DFT results

We ran DFT-r2SCAN on a Ga atom (bonded to 4 O; 3.90 Å from the defect) at an O vacancy (charge 0; the missing O was bonded to 2 In and 1 Ga; nearest metals In at 1.7 Å, In at 1.8 Å, Ga at 2.4 Å, Ga at 3.5 Å and In at 3.7 Å) in a-InGaZnO<sub>4</sub> (cooling rate 270 K/ps) (remark: such values missed their lab check; a learned potential made the glass; includes a lasting rearrangement of the glass) and found that its nuclear quadrupole coupling constant C_Q of ⁷¹Ga is -13.7 MHz and its electric-field-gradient (EFG) asymmetry η is 0.43.